{"formula": "bare W(110) surface", "case": "surface W atom (bonded to H and 10 W, and to Si of the adsorbate; level with the adsorbate-free surface's top heavy atom; one of 2 alike) beside reacted SiH3(NiPr2) (split into C6H16NSi (on W) and H (on W)), coverage 0.88 per nm²", "xc": "PBEsol ΔSCF on r²SCAN+rVV10 geometries", "remark": "its lab check passed, but had no case like this; other products may be lower", "Fermi-referenced W 4f7/2 XPS binding energy calibrated to a single measured peak [eV]": 31.07, "W 4f7/2 relative binding energy (substrate line set to zero) [eV]": -0.33}